First-principles data

bare TiN(100) slab, inhibitor layer of 3-hexyne (bound by hexyne → C6H9* + ½ H2), slab cell with a surface area of 1.78 nm² | RPBE//r²SCAN+rVV10 (remark: r2SCAN+rVV10 missed its lab check on layers' densities and losses; its electronic state is in doubt) | reaction energy per added molecule (from 0 to 0.6 per nm²) 0.43 eV | reaction energy per added molecule (from 0.6 to 1.1 per nm²) 0.58 eV | reaction energy per added molecule (from 1.1 to 1.7 per nm²) 0.65 eV | reaction energy per added molecule (from 1.7 to 2.2 per nm²) 0.73 eV | reaction energy per added molecule (from 2.2 to 2.8 per nm²) 1.74 eV | reaction energy per added molecule (from 2.8 to 3.4 per nm²) 2.61 eV
adsorbate-free Cu(111) surface, ordered monolayer of the amine C4H11N (R-NH2 → RNH2*, R = butyl) | rev-vdW-DF2 (remark: not checked against measurements; a small difference, which magnifies errors; at one density or more, not every molecule is bonded to the surface) | reaction energy per added molecule (on going from 4.55 to 5.21 per nm², negative if favourable) -0.9 eV
bare (111) surface of Cu2O, ordered monolayer of the carboxylic acid C12H24O2 (R-COOH → RCOO* + H*, R = undecyl, H* on a surface anion) | optB88-vdW on rev-vdW-DF2 geometries (remark: not checked against measurements; a non-stoichiometric surface may be more stable; a small difference, which magnifies errors; at one density or more, not every molecule is bonded to the surface; at one density or more, protons moved, so the layer isn't quite the equation's product; at one density or more, includes a rearrangement of the surface) | reaction energy per added molecule (on going from 3.23 to 4.84 per nm², negative if favourable) -2.3 eV
bare wurtzite ZnO(10-10), ordered monolayer of the phosphonic acid C4H11O3P (R-PO(OH)2 → RPO3H* + H*, R = butyl, H* on a surface anion) | r²SCAN+rVV10 on rev-vdW-DF2 geometries (remark: not checked against measurements; a small difference, which magnifies errors; at one density or more, protons moved, so the layer isn't quite the equation's product) | reaction energy per added molecule (on going from 2.39 to 2.98 per nm², negative if favourable) -3.4 eV
bare (0001) surface of α-Al2O3, ordered monolayer of the thiol C10H5F17S (R-SH → RS* + H*, R = 1H,1H,2H,2H-perfluorodecyl, H* on a surface anion) | rev-vdW-DF2 (remark: not checked against measurements; a small difference, which magnifies errors) | reaction energy per added molecule (on going from 2.56 to 3.41 per nm², negative if favourable) -1.5 eV
adsorbate-free Co(0001) surface, ordered monolayer of the thiol C11H24OS (R-SH → RS* + ½ H2, R = 11-hydroxyundecyl) | optB88-vdW on rev-vdW-DF2 geometries (remark: not checked against measurements; a small difference, which magnifies errors) | reaction energy per added molecule (on going from 3.81 to 4.76 per nm², negative if favourable) -3.2 eV | reaction energy per added molecule (on going from 4.76 to 5.44 per nm², negative if favourable) -3.3 eV
wurtzite-structure (B4) CoO(0001) with 5.7 bridging OH per nm², standing in for the native oxide of cobalt, inhibitor layer of butylphosphonic acid (bound by BuPO3H2 → PC4H10O3* + H*), slab cell with a surface area of 1.40 nm² | r²SCAN+rVV10 (remark: this method missed its lab check on layers' densities and losses; some protons have moved) | reaction energy per added molecule (from 0 to 0.7 per nm²) -3.22 eV | reaction energy per added molecule (from 0.7 to 1.4 per nm²) -3.70 eV | reaction energy per added molecule (from 1.4 to 2.1 per nm²) -3.60 eV | reaction energy per added molecule (from 2.1 to 2.8 per nm²) -2.16 eV | reaction energy per added molecule (from 2.8 to 3.6 per nm²) -1.18 eV
amorphous SiO2 with 4.1 OH/nm², inhibitor layer of (3-aminopropyl)triethoxysilane (bound by APTES + H* → SiC7H18NO2* + C2H6O), slab cell with a surface area of 1.45 nm² | ωB97M-V//r²SCAN+rVV10 (remark: r2SCAN+rVV10 missed its lab check on layers' densities and losses; one patch of a glass that a learned potential made; the slab has a lower form) | reaction energy per added molecule (from 0 to 0.7 per nm²) -1.33 eV | reaction energy per added molecule (from 0.7 to 1.4 per nm²) -1.43 eV | reaction energy per added molecule (from 1.4 to 2.1 per nm²) -0.38 eV
model ruthenium native oxide, disordered RuO2 on Ru(0001), OH density 3.8 per nm², inhibitor layer of acetylacetone (enol) (bound by Hacac + OH* → C5H7O2* + H2O), slab cell with a surface area of 1.57 nm² | r²SCAN+rVV10 (remark: this method missed its lab check on layers' densities and losses; one patch of a glass that a learned potential made; sensitive to the site) | reaction energy per added molecule (from 0 to 0.6 per nm²) -1.01 eV | reaction energy per added molecule (from 0.6 to 1.3 per nm²) -0.51 eV | reaction energy per added molecule (from 1.3 to 1.9 per nm²) -0.54 eV | reaction energy per added molecule (from 1.9 to 2.5 per nm²) 0.10 eV | reaction energy per added molecule (from 2.5 to 3.2 per nm²) 0.55 eV
Ru(0001) (clean surface), inhibitor layer of aniline (bound by aniline → C6H6N* + ½ H2), slab cell with a surface area of 1.57 nm² | rev-vdW-DF2//r²SCAN+rVV10 (remark: r2SCAN+rVV10 missed its lab check on layers' densities and losses) | reaction energy per added molecule (from 0 to 0.6 per nm²) -2.47 eV | reaction energy per added molecule (from 0.6 to 1.3 per nm²) -2.41 eV | reaction energy per added molecule (from 1.3 to 1.9 per nm²) -2.03 eV | reaction energy per added molecule (from 1.9 to 2.5 per nm²) -0.66 eV
adsorbate-free W(110) surface, ordered monolayer of the thiol C11H24OS (R-SH → RS* + ½ H2, R = 11-hydroxyundecyl) | rev-vdW-DF2 (remark: not checked against measurements; a small difference, which magnifies errors) | reaction energy per added molecule (on going from 3.54 to 4.04 per nm², negative if favourable) -2.8 eV | reaction energy per added molecule (on going from 4.04 to 4.72 per nm², negative if favourable) -3.2 eV
adsorbate-free Mo(110) surface, ordered monolayer of the phosphonic acid C12H11O3P (R-PO(OH)2 → RPO3H* + ½ H2, R = biphenyl-4-yl) | optB88-vdW on rev-vdW-DF2 geometries (remark: not checked against measurements; a small difference, which magnifies errors) | reaction energy per added molecule (on going from 3.58 to 4.09 per nm², negative if favourable) -3.6 eV | reaction energy per added molecule (on going from 4.09 to 4.77 per nm², negative if favourable) -5.7 eV